First-principles data

[r2SCAN+rVV10] α-cristobalite SiO2(101) with a single-silanol density of 4.9 nm⁻², band of the wag of CH2 bonded to two C (mixed with the C-C stretch of CH bonded to two C and Ru; bend of CH bonded to two C and Ru; one mode per cell) at the reacting site before the step O-Ru(EtCp)* + N2H4 → O-Ru(NHNH2)* + EtCpH (earlier: Ru(EtCp)(dmpd) binds at O-H and loses dmpd as Hdmpd; dmpd = 2,4-dimethylpentadienyl), 1.6 nm² cell (remark: not checked against measurements): infrared intensity I⊥ (per cell, field perpendicular to the surface plane) = 0.2 km/mol
[HSE06-D3(BJ)//r2SCAN+rVV10] monoclinic ZrO2(001) bearing 7.5 bridging OH per nm² (hydroxylated), reaction O-H* + SiH3(NiPr2) → O-SiH3* + HNiPr2 (first ligand exchange), 1.07 nm² cell (remark: not checked against measurements; other bonds change too): energy of adsorption of the unreacted species (exothermic taken as negative) = -1.18 eV, reaction energy from separated reactants to separated products = -0.88 eV, energy of reaction with all products still adsorbed, relative to the isolated reactants = -1.75 eV, energy cost of releasing the product molecule from the surface into the gas phase = 0.87 eV
[r²SCAN] IrSi in Pnma, No. 62, vacancy-mediated silver diffusion, on Si's site, paired with a vacancy of Si, axes b < a < c: silver Bader net charge in the minimum-energy state = 0.08 e, magnetic moment of Ag in the lowest-energy state = 0 μB, defect relaxation volume in the ground state = 2.6 Å^3, nearest silver-silicon separation in the lowest-energy state = 2.62 Å, nearest silver-iridium separation in the lowest-energy state = 2.63 Å
[HSE06 on r2SCAN geometries] amorphous Ga-Zn oxide (Ga:Zn = 1:2), O atom (of those within 4 Å) whose 1s level changes most at interstitial H (charge -1) (remark: such values missed their lab check; a learned potential made the glass; some sites include a lasting rearrangement of the glass; most sites probably have a lower form): absolute value of C_Q(¹⁷O), averaged over the 6 sites with 1 Ga + 3 Zn coordination = 3.02 MHz, average of abs(C_Q) for oxygen-17 over the 5 sites where it is bound to 4 Zn = 2.82 MHz
[harmonic transition-state theory on RPBE//rev-vdW-DF2] surface Mo–N(CH3)2 bond scission, Mo(N(CH3)2)4* → Mo(N(CH3)2)3* + N(CH3)2*, on Mo(110) with 11.4 preadsorbed Si per nm², 1.75 nm² cell (remark: includes a transfer of charge that depends on the cell, and is probably overstated; the surface itself rearranges; DFT didn't follow the whole path; may be too fast, as any rise to the separated fragments isn't counted): log₁₀ of the forward rate constant kf (s⁻¹) at 200 °C = -2.7, log₁₀ of the forward rate constant kf (s⁻¹) at 300 °C = -0.3, log₁₀ of the forward rate constant kf (s⁻¹) at 400 °C = 1.3
[PBEsol on r2SCAN+rVV10 geometries] shorted thin-film capacitor of wurtzite-structured Al0.67Sc0.33N(0001) with Ti-terminated TiN(111) as top and bottom electrodes, 8 cation planes thick, ordered alloy with zigzag chains of the rarer cation, rock-salt TiN strained to fit the film, abrupt single-domain model, with 1/3 H added for each outermost cation at its top interface (remark: not checked against measurements; the electrode is strained by up to 5.6%): interface-averaged electron Schottky barrier in the up-polarized state minus that in the down-polarized state = -0.16 eV, Eup − E_down per unit area = -0.44 J/m²
[r²SCAN] wurtzite CdS (P63mc) with I on 6.25% of the S sites (1.2×10²¹ cm⁻³), periodic array of neutral dopants, at the undoped r2SCAN+rVV10 lattice, no spin-orbit coupling (remark: the same calculation in HSE06 missed its lab check): m*_opt ∥ c (undoped host, rigid bands, same n) = 0.487 m0, optical effective mass perpendicular to the c axis (undoped host, rigid bands, same electron concentration) = 0.519 m0
[r2SCAN+rVV10] initially clean Ag(111) after adsorption of 4.6 S atoms per nm², 0.86 nm² cell (remark: a rebuilt layer, which a real surface needn't reach; from a provisional projection): mean ICOHP before the modification step for the back bonds to silver that remain intact, at a lifted surface silver atom bonded to 2 of the added sulfur atoms = -0.67 eV, post-modification mean ICOHP of intact back-bonds to Ag, for lifted surface Ag bonded to 2 added S = -0.50 eV
[r2SCAN on HSE06 geometries] cubic Y2O3, nitrogen dopant on an oxygen site adjacent to a germanium dopant on an yttrium site, charge -1, spin 1/2, on the Y site with 6 O at a mean 2.28 Å, about C1 symmetry, nucleus: Ge with 1 N at 1.82 Å and 2 O at 1.91 to 1.95 Å, part of the defect and with the most spin (remark: this charge is never the stable one; the isotropic part lacks core polarization): isotropic ⁷³Ge hyperfine constant = -670 MHz, ⁷³Ge axial hyperfine parameter b (defined by A∥ = a + 2b) = -18.1 MHz
[r2SCAN with semicore states] amorphous In-Zn-O with In:Zn = 1:1, Zn atom (bonded to 4 O at 1.88 to 2.10 Å), defect-free, quenched sample 7 (remark: such values missed their lab check; a learned potential made the glass): nuclear quadrupole coupling constant C_Q of ⁶⁷Zn = -22.7 MHz
[HSE06+rVV10 on r2SCAN+rVV10 geometries] Pb/1H-WS2 free-standing monolayer with two adjacent top-face S monovacancies (one Pb atom), where it lands from above, in a periodic sheet of 79 atoms: highest occupied molecular orbital (HOMO) energy with respect to the vacuum on the atom's side of the sheet = -5.43 eV, absolute LUMO level on the vacuum scale, atom side = -4.56 eV
[r²SCAN] amorphous InGaZnO_x (In/Ga/Zn molar ratio 2/1/1), O atom (bonded to 3 In and 1 Ga; to 2 In and 1 Ga without the defect; 2.16 Å from the defect) at an O vacancy (charge +2; the missing O was bonded to 1 In and 2 Ga; nearest metals Ga at 1.7 Å, Ga at 2.2 Å, In at 2.3 Å, Zn at 3.1 Å and In at 3.3 Å) (remark: such values missed their lab check; a learned potential made the glass; includes a lasting rearrangement of the glass): ¹⁷O quadrupolar coupling constant C_Q = -1.54 MHz, electric field gradient asymmetry parameter = 0.42
[HSE] α-quartz GeO2 in P3_121, No. 152, phosphorus dopant on a germanium site adjacent to an aluminum dopant on a germanium site, charge +1, spin 1/2, about C1 symmetry, nucleus: Ge with 4 O at 1.73 to 1.75 Å, 3.99 Å from the atom with the most spin (remark: HSE06, which gave the structure, may spread the hole too far; the isotropic part lacks core polarization): principal HFCC A(⁷³Ge), smallest in magnitude = 3.17 MHz, germanium-73 hyperfine tensor eigenvalue with the middle absolute value = 3.46 MHz, principal ⁷³Ge HFCC of greatest magnitude = 3.57 MHz
[r2SCAN+rVV10] vacancy-compensated Ce-doped zinc-blende Zn0.67Mg0.33O (Ce on 2.08% and vacancies on 2.08% of cation sites), stress-free, one quasi-random Zn30Mg16CeO48 cell: average AIM (Bader) charge of Zn = 1.26 e, average AIM (Bader) charge of Mg = 1.73 e, average AIM (Bader) charge of Ce = 2.33 e, average AIM (Bader) charge of O = -1.42 e
[RPBE ΔSCF on r2SCAN+rVV10 geometries] clean (110) surface of tungsten, C atom (bonded to H, 2 C and Ru; one of 5 alike) of intact adsorbed RuCpEt(CO)2, coverage 0.88 per nm² (remark: not checked against measurements; a charge-transfer final state, so the main line may lie higher): core-level C 1s binding-energy shift (relative to C bonded to H, 2 C and Ru in gaseous RuCpEt(CO)2, after adding the adsorbate-free surface's work function) = -1.06 eV
[RPBE//r2SCAN+rVV10] adsorbate-free Al(111), reaction Me* + H* → CH4 (ligand's removal by adsorbed hydrogen; following CH4 → Me* + H*), 1.10 nm² cell (remark: not checked against measurements): E_rxn to fully separated products = -1.12 eV, pre-desorption reaction energy (to adsorbed products) = -1.07 eV, E_des (product) = -0.05 eV